First-principles data

r2SCAN run on orthorhombic LiK₃Rb₂O₂Te (space group Pmm2, no. 25) finished: m_e* = 0.44 m0
r2SCAN run on orthorhombic Zn₇S₃Te₄ (space group Imm2, no. 44) finished: m_e* = 0.15 m0
r2SCAN run on Sr4SeTeS2 (space group Cmmm) (remark: doubtful) finished: m_e* = 0.38 m0
PBEsol run on Sr3Lu2Ag2O5Se2 (space group I4/mmm) finished: m_e* = 0.25 m0
PBEsol run on Cs2K3LiF6 (space group C2) finished: m_e* = 0.56 m0
r2SCAN run on trigonal CdBeSSe (space group P3m1, no. 156) finished: m_e* = 0.19 m0
r2SCAN run on orthorhombic B₂NP (space group Pmc2₁, no. 26) (remark: doubtful) finished: m_e* = 0.28 m0
MS-PBEl run on tetragonal Li₂K₂SeTe (space group P4mm, no. 99) finished: m_e* = 0.31 m0
LDA run on CaInSCl (space group R3m) finished: m_e* = 0.99 m0
PBEsol run on triclinic Cd₃ZnMgTe₅ (space group P1, no. 1) finished: m_e* = 0.09 m0
PBEsol+D3(BJ) run on trigonal Ga₃In₃S₃TeSe₂ (space group P31m, no. 157) (remark: doubtful: the gap is so narrow that the bands may be inverted) finished: m_e* = 0.09 m0
mBJ run on rhombohedral VTlF₆ (space group R-3m, no. 166) (remark: doubtful) finished: m_e* = 8.75 m0